Mg$_{4}$La$_{5}$Y$_{3}$ [I4/mmm]
functional: r²SCAN+SOC
heat of formation: -0.07 eV per atom

ordered PbZnSe$_{1.5}$Te$_{0.5}$ [Cm]
functional: PET-OMAD-S (machine-learned potential)
heat of formation: -0.44 eV per atom